Calculated properties

When unstrained CdSiP2 (chalcopyrite, I-42d) is measured, the band gap is 2.1 eV (300 K). We ran RS-DDH on CdSiP2 (I-42d) (+2.4% uniaxial strain along [110]) and found that its theoretical band gap Eg is 1.78 eV. We ran HSE06 on Ga2AlBSb4 (P3m1) (remark: doubtful: it includes the strain energy of another functional's geometry) and found that its formation enthalpy is 0.04 eV atom⁻¹. When orthorhombic Ge5Pb3 (Pmm2) is calculated with SevenNet-l3i5 (machine-learned potential), the formation enthalpy is 0.15 eV atom⁻¹. We ran TASK on rhombohedral Bi2CaO6Ti (R3) (pressure: 6 GPa) and found that its theoretical direct gap Eg,dir is 3.947 eV. When orthorhombic ordered KCaI0.5Br2.5 (Amm2) is calculated with PBEsol, the average volume per atom is 32.7 Å^3/atom. We ran r²SCAN on orthorhombic CaPd2SrZn (Imm2) and found that its lowest zone-center optical phonon frequency (negative if imaginary) is 87.39 1/cm. We ran PET-OMAD-S (machine-learned potential) on hexagonal Al3BaPd2 (P6/mmm) and found that its formation enthalpy is -0.59 eV atom⁻¹. We ran r²SCAN on tetragonal Al4GaRhSc (P4/mmm) and found that its average DOS within approximately ±0.2 eV of the Fermi level is 0.262 states/eV per atom. When Sn3Ge4C (P3m1) is calculated with rev-vdW-DF2, the average volume per atom is 25.3 Å^3/atom. We ran HSE06 on monoclinic ordered Ba1.5SrCa0.5SiCl2 (C2) and found that its directionally averaged hole effective mass (harmonic mean) is 0.417 m₀ and its excess enthalpy over a mechanical mixture of Immm Ba2SrSiCl2 and Immm SrCa2SiCl2 is 2.914 meV/atom. When hexagonal La2Ni3Si (P-6m2) is calculated with HISS, the average DOS within approximately ±0.2 eV of the Fermi level is 0.441 states/eV per atom. When GdVO4 (P4/nbm) (-2% uniaxial strain along [110]) is calculated with HISS, the maximum site-projected spin moment is 6.951 Bohr magnetons, the strain energy Es is 2.394 meV/atom and the σ_uniaxial (tensile > 0) is -3.223 GPa.